Formula & Case & Method & Remark & Result \\
\hline
InGaZnO4 in a low-density amorphous state at 5.24 g/cm³ & In atom (bonded to 5 O; 3.30 Å from the defect) at interstitial H (charge -1; as H on metal; nearest metals In at 1.8 Å, In at 2.8 Å, Ga at 3.0 Å, Zn at 3.2 Å and In at 3.3 Å) & r²SCAN & such values missed their lab check, which had only other elements; a learned potential made the glass; usually not the lowest form at this charge; includes a lasting rearrangement of the glass & quadrupole coupling constant C_Q of ¹¹⁵In -144 MHz; asymmetry ηQ of the quadrupole coupling tensor 0.82 \\
a-In–Ga–Zn–O with cation ratio In:Ga:Zn = 4:1:1 & In atom (bonded to 5 O; 3.80 Å from the defect) at interstitial H (charge -1; as H on metal; nearest metals Zn at 1.8 Å, In at 1.8 Å, In at 2.8 Å, Ga at 2.9 Å and In at 3.0 Å) & HSE06 on r²SCAN geometries & such values missed their lab check, which had only other elements; a learned potential made the glass; usually not the lowest form at this charge & quadrupole coupling constant C_Q of ¹¹⁵In 332 MHz \\
amorphous In-Ga-Zn oxide (In:Ga:Zn = 10:1:1) & In atom (bonded to 6 O; to 5 O without the defect; 2.94 Å from the defect) at an O vacancy (charge +2; the missing O was bonded to 4 In; nearest metals In at 2.1 Å, In at 2.3 Å, In at 2.7 Å, In at 2.9 Å and In at 3.2 Å) & LAK on r²SCAN geometries & such values missed their lab check, which had only other elements; a learned potential made the glass & quadrupole coupling constant C_Q of ¹¹⁵In -220 MHz \\
amorphous In-Ga mixed oxide with a molar In-to-Ga ratio of 1:1 & In atom (bonded to 5 O and 1 H; to 5 O without the defect; 1.98 Å from the defect) at interstitial H (charge -1; as H on metal; nearest metals In at 1.7 Å, In at 2.0 Å, Ga at 3.2 Å, Ga at 3.5 Å and In at 3.5 Å) & LAK on r²SCAN geometries & such values missed their lab check, which had only other elements; a learned potential made the glass; usually not the lowest form at this charge; includes a lasting rearrangement of the glass & quadrupole coupling constant C_Q of ¹¹⁵In -195 MHz \\
amorphous In-Ga mixed oxide with a molar In-to-Ga ratio of 1:2 & In atom (bonded to 5 O; 3.85 Å from the defect) at an O vacancy (charge +2; the missing O was bonded to 4 Ga; nearest metals Ga at 2.1 Å, Ga at 2.1 Å, Ga at 2.1 Å, Ga at 2.2 Å and Ga at 3.3 Å) & LAK on r²SCAN geometries & such values missed their lab check, which had only other elements; a learned potential made the glass & quadrupole coupling constant C_Q of ¹¹⁵In -212 MHz \\
a-In–Ga–Zn–O with cation ratio In:Ga:Zn = 5:1:6 & In atom (bonded to 5 O; 3.82 Å from the defect) at an O vacancy holding one H (charge -1; as H on metal; the missing O was bonded to 2 In and 2 Zn; nearest metals Zn at 1.8 Å, In at 2.0 Å, Zn at 2.3 Å, In at 2.7 Å and In at 3.7 Å) & HSE06 on r²SCAN geometries & such values missed their lab check, which had only other elements; a learned potential made the glass; it may ionize in a larger cell; metals trap two of the electrons, and in HSE06 such forms are almost never as stable as charge +1 & quadrupole coupling constant C_Q of ¹¹⁵In 221 MHz \\
amorphous In2O3 & In atom (bonded to 5 O; 3.97 Å from the defect) at interstitial H (charge -1; as H on metal; nearest metals In at 1.9 Å, In at 2.0 Å, In at 2.8 Å, In at 2.8 Å and In at 3.3 Å) & r²SCAN & such values missed their lab check, which had only other elements; a learned potential made the glass; usually not the lowest form at this charge & quadrupole coupling constant C_Q of ¹¹⁵In 180 MHz; asymmetry ηQ of the quadrupole coupling tensor 0.84 \\
a-In–Ga–Zn–O with cation ratio In:Ga:Zn = 2:1:1 & In atom (with a share of the trapped electrons; neighbours O at 2.14, 2.19, 2.22, 2.29 and 2.53 Å; nearest metal Zn at 2.85 Å; 1.84 Å from the defect) at an O vacancy (charge 0; the missing O was bonded to 3 In and 1 Zn; nearest metals In at 1.8 Å, In at 2.0 Å, Zn at 2.1 Å, In at 2.6 Å and Ga at 3.3 Å) & LAK on r²SCAN geometries & such values missed their lab check, which had only other elements; a learned potential made the glass & quadrupole coupling constant C_Q of ¹¹⁵In -169 MHz; asymmetry ηQ of the quadrupole coupling tensor 0.42 \\
amorphous In-Ga mixed oxide with a molar In-to-Ga ratio of 3:1 & In atom (bonded to 5 O at 2.07 to 2.29 Å), undefected host, quenched structure no. 4 & HSE06 on r²SCAN geometries & such values missed their lab check, which had only other elements; a learned potential made the glass & quadrupole coupling constant C_Q of ¹¹⁵In 144 MHz \\
amorphous In-Ga mixed oxide with a molar In-to-Ga ratio of 1:5 & In atom (bonded to 5 O and 1 H; to 6 O without the defect; 2.01 Å from the defect) at an O vacancy holding two H (charge 0; as two H on metals; the missing O was bonded to 1 In and 3 Ga; nearest metals Ga at 2.1 Å, Ga at 2.1 Å, In at 2.3 Å, Ga at 2.8 Å and In at 3.5 Å) & LAK on r²SCAN geometries & such values missed their lab check, which had only other elements; a learned potential made the glass & quadrupole coupling constant C_Q of ¹¹⁵In -139 MHz \\
amorphous In-Ga-Zn oxide (In:Ga:Zn = 4:2:3) & In atom (bonded to 6 O; to 5 O without the defect; 3.20 Å from the defect) at interstitial H (charge -1; as H on metal; nearest metals Zn at 1.7 Å, Zn at 1.8 Å, In at 2.4 Å, In at 3.2 Å and Ga at 3.2 Å) & r²SCAN & such values missed their lab check, which had only other elements; a learned potential made the glass; usually not the lowest form at this charge; includes a lasting rearrangement of the glass & quadrupole coupling constant C_Q of ¹¹⁵In -221 MHz; asymmetry ηQ of the quadrupole coupling tensor 0.34 \\
amorphous In-Zn mixed oxide with a molar In-to-Zn ratio of 1:1 & In atom (bonded to 5 O; 2.85 Å from the defect) at interstitial H (charge +1; as a hydroxyl; nearest metals Zn at 2.3 Å, Zn at 2.5 Å, In at 2.7 Å, Zn at 2.7 Å and In at 2.9 Å) & r²SCAN & such values missed their lab check, which had only other elements; a learned potential made the glass; includes a lasting rearrangement of the glass & quadrupole coupling constant C_Q of ¹¹⁵In -231 MHz; asymmetry ηQ of the quadrupole coupling tensor 0.75 \\
a-In–Ga–Zn–O with cation ratio In:Ga:Zn = 5:1:3 & In atom (bonded to 6 O at 2.12 to 2.38 Å), undefected host, quenched structure no. 1 & r²SCAN & such values missed their lab check, which had only other elements; a learned potential made the glass; the sign means little, as η is near 1 & quadrupole coupling constant C_Q of ¹¹⁵In 150 MHz; asymmetry ηQ of the quadrupole coupling tensor 0.94 \\
amorphous In-Zn mixed oxide with a molar In-to-Zn ratio of 1:2 & In atom (bonded to 5 O; to 6 O without the defect; 3.17 Å from the defect) at an O vacancy holding one H (charge +1; as H on metal; the missing O was bonded to 3 In and 1 Zn; nearest metals Zn at 2.1 Å, In at 2.1 Å, In at 2.6 Å, In at 3.1 Å and In at 3.2 Å) & HSE06 on r²SCAN geometries & such values missed their lab check, which had only other elements; a learned potential made the glass & quadrupole coupling constant C_Q of ¹¹⁵In 279 MHz \\
a-In–Ga–Zn–O with cation ratio In:Ga:Zn = 3:1:1 & In atom (bonded to 5 O at 2.06 to 2.27 Å), undefected host, quenched structure no. 3 & LAK on r²SCAN geometries & such values missed their lab check, which had only other elements; a learned potential made the glass; the sign means little, as η is near 1 & quadrupole coupling constant C_Q of ¹¹⁵In -239 MHz \\
a-In–Ga–Zn–O with cation ratio In:Ga:Zn = 1:1:2 & In atom (bonded to 6 O; 3.52 Å from the defect) at an O vacancy holding one H (charge +1; as H on metal; the missing O was bonded to 2 In and 2 Zn; nearest metals In at 1.9 Å, Zn at 2.5 Å, In at 2.6 Å, Zn at 3.0 Å and Zn at 3.4 Å) & r²SCAN & such values missed their lab check, which had only other elements; a learned potential made the glass; the sign means little, as η is near 1 & quadrupole coupling constant C_Q of ¹¹⁵In -185 MHz; asymmetry ηQ of the quadrupole coupling tensor 0.97 \\
amorphous In-Ga-Zn oxide (In:Ga:Zn = 3:1:2) & In atom (bonded to 6 O at 2.08 to 2.36 Å), defect-free, quenched sample 5 & r²SCAN with semicore states & such values missed their lab check, which had only other elements; a learned potential made the glass & quadrupole coupling constant C_Q of ¹¹⁵In -172 MHz \\
a-In–Ga–Zn–O with cation ratio In:Ga:Zn = 2:2:1 & In atom (bonded to 6 O at 2.13 to 2.33 Å), undefected host, quenched structure no. 1 & HSE06 on r²SCAN geometries & such values missed their lab check, which had only other elements; a learned potential made the glass; the sign means little, as η is near 1 & quadrupole coupling constant C_Q of ¹¹⁵In -152 MHz \\
amorphous In-Zn mixed oxide with a molar In-to-Zn ratio of 1:3 & In atom (bonded to 5 O; 3.66 Å from the defect) at interstitial H (charge -1; as a hydroxyl; nearest metals In at 2.4 Å, Zn at 2.5 Å, Zn at 2.6 Å, Zn at 2.8 Å and Zn at 2.9 Å) & HSE06 on r²SCAN geometries & such values missed their lab check, which had only other elements; a learned potential made the glass; it may ionize in a larger cell; metals trap two of the electrons, and in HSE06 such forms are almost never as stable as charge +1; includes a lasting rearrangement of the glass & quadrupole coupling constant C_Q of ¹¹⁵In 139 MHz \\
amorphous In-Ga-Zn oxide (In:Ga:Zn = 2:1:2) & In atom (bonded to 5 O; to 6 O without the defect; 3.20 Å from the defect) at an O vacancy holding one H (charge -1; as H on metal; the missing O was bonded to 2 Ga and 1 Zn; nearest metals Zn at 1.7 Å, Ga at 1.8 Å, Ga at 2.6 Å, Zn at 2.9 Å and In at 3.2 Å) & r²SCAN & such values missed their lab check, which had only other elements; a learned potential made the glass; it may ionize in a larger cell; metals trap two of the electrons, and in HSE06 such forms are almost never as stable as charge +1; includes a lasting rearrangement of the glass & quadrupole coupling constant C_Q of ¹¹⁵In 205 MHz; asymmetry ηQ of the quadrupole coupling tensor 0.76 \\
amorphous In-Zn oxide (In:Zn = 2:1) & In atom (bonded to 5 O; 3.58 Å from the defect) at an O vacancy holding one H (charge -1; as H on metal; the missing O was bonded to 3 In; nearest metals In at 1.5 Å, In at 2.1 Å, In at 2.4 Å, Zn at 2.4 Å and In at 3.6 Å) & HSE06 on r²SCAN geometries & such values missed their lab check, which had only other elements; a learned potential made the glass; it may ionize in a larger cell; metals trap two of the electrons, and in HSE06 such forms are almost never as stable as charge +1; includes a lasting rearrangement of the glass & quadrupole coupling constant C_Q of ¹¹⁵In 336 MHz \\
amorphous In-Ga mixed oxide with a molar In-to-Ga ratio of 2:1 & In atom (bonded to 5 O at 2.03 to 2.19 Å), undefected host, quenched structure no. 2 & r²SCAN with semicore states & such values missed their lab check, which had only other elements; a learned potential made the glass & quadrupole coupling constant C_Q of ¹¹⁵In 173 MHz \\
a-In–Ga–Zn–O with cation ratio In:Ga:Zn = 1:3:2 & In atom (bonded to 5 O at 2.09 to 2.19 Å), undefected host, quenched structure no. 2 & r²SCAN & such values missed their lab check, which had only other elements; a learned potential made the glass; the sign means little, as η is near 1 & quadrupole coupling constant C_Q of ¹¹⁵In -94 MHz; asymmetry ηQ of the quadrupole coupling tensor 0.94 \\